Computed values

Compound, Case, Theory, Calculated band gap [eV]
Ca₄GeS₅, "thin (100)-oriented layer, ca. 9 Å thick, in the ordered crystal's own setting", AM05, 2.19